First-principles data

formula  space group  method  result
PdTeSe3  P-1  r2SCAN+rVV10  mean Bader charge on palladium atoms 0.25 e; mean Bader charge on tellurium atoms 0.38 e; mean Bader charge on selenium atoms -0.21 e
InFeAc2O6  No. 12  r2SCAN+U  mean Bader charge on iron atoms 1.92 e; mean Bader charge on indium atoms 1.92 e; mean Bader charge on actinium atoms 2.27 e; mean Bader charge on oxygen atoms -1.40 e
KTl  P63/mmc  r2SCAN meta-GGA  CIE L* 84; CIE 1976 a* coordinate -5; b* coordinate in CIELAB colour space 18; chroma (C*_ab) 18
Ni6Ga2H  Fm-3m  r2SCAN meta-GGA  CIE L* 87; CIE 1976 a* coordinate -4; b* coordinate in CIELAB colour space 8; chroma (C*_ab) 9
Sn3Sr  No. 99  r2SCAN meta-GGA  ΔE_f -0.4 eV atom⁻¹
Th5Ge4As  No. 87  r2SCAN meta-GGA  DOS at the Fermi level (SOC included) 0.35 per eV per atom
HfTiO4  I-4m2  GW (G₀W₀@r2SCAN)  QP weight at the VBM 0.73; quasiparticle renormalization factor Z at the CBM 0.74
OsDy3  No. 62  r2SCAN meta-GGA  minimum dysprosium–osmium bond distance d_min 2.72 Å